Q: What does r²SCAN+rVV10 give for molybdenum(IV) bromide (MoBr₄) in P2/c (remark: the magnetic order is undecided)?
A: The magnetic moment is 0.4 μB per atom.

Q: What does r²SCAN give for KLaTc2O6 in Pmma?
A: The magnetic moment is 0.0 μB per atom.

Q: What does r²SCAN+U give for Sr2CoSbO6 in C2/m?
A: The magnetic moment is 0.0 μB per atom.

Q: What does r²SCAN+rVV10 give for Au₂SbS₂ in C2/m?
A: The magnetic moment is 0.0 μB per atom.

Task: estimate the r²SCAN result for Cs₂PoO₃ in P321.
Answer: magnetic moment 0.0 μB per atom

Task: estimate the r²SCAN result for dirubidium chromate (Rb₂CrO₄) in Pnma.
Answer: magnetic moment 0.0 μB per atom

Q: What does r²SCAN give for Fe3O4F in C2/c?
A: The magnetic moment is 0.0 μB per atom.

Task: estimate the r²SCAN+rVV10 result for Cs₂CrI₄ in P4/mmm.
Answer: magnetic moment 0.0 μB per atom

Task: estimate the r²SCAN result for LuNi₄P₂ in P4₂/mnm.
Answer: magnetic moment 0.0 μB per atom

Task: estimate the r²SCAN result for KCo₄S₄ in I4/m.
Answer: magnetic moment 0.0 μB per atom

Task: estimate the r²SCAN result for LaMnGa₃ in P4/nmm.
Answer: magnetic moment 0.0 μB per atom

Q: What does r²SCAN give for Pd3O4 in Pm-3n?
A: The magnetic moment is 0.1 μB per atom.